{"formula": "wurtzite AlN with Zn on 4.17% of the cation sites and Sn on 4.17% of the cation sites", "case": "stress-free, one quasi-random Al44Zn2Sn2N48 cell, uniform polarization reversal through the layered hexagonal structure", "xc": "PBEsol", "remark": "not checked against measurements", "ferroelectric switching barrier [meV per formula unit]": 217.8, "ΔE between final and initial polarization states, E_final − E_initial, with dopants kept on their original sites [meV per formula unit]": 3.3, "switched charge density along c divided by two (P_s) [μC/cm²]": 132.7}
{"formula": "Cu", "sg": "Fm-3m", "case": "ordered alloy with S on 1 of 16 Cu sites, neutral Cu15S cell of symmetry Im-3m, in tension along [110], other stresses relaxed", "xc": "r2SCAN", "lateral strain ε_lat parallel to [001] at 10% axial extension [%]": -10.0}
{"formula": "Ir(111)-(2×2)-O (fcc hollow, 1/4 ML)", "case": "band of the bend of CH bonded to two C and Ru (mixed with the twist of CH2 bonded to two C; C-C stretch of CH bonded to two C and Ru; the 3rd highest in wavenumber of 6 such; 5 modes per cell) at the reacting site after the step Ru(EtCp)2 → C14H17Ru* + H* (Ru(EtCp)2 dissociates at a C-H bond of an ethyl's CH3), lateral cell size 1.0 nm²", "xc": "r2SCAN+rVV10", "remark": "the product may have lower forms", "weight of the assigned motion in the band [%]": 41}
{"formula": "the reaction HCOOH* → COOH* + H* on Rh(211) precovered with 1.7 (EtCp) per nm²", "case": "1.78 nm² cell", "xc": "RPBE//rev-vdW-DF2", "remark": "not checked against measurements", "ΔE of reaction with adsorbates at infinite separation [eV]": -0.68}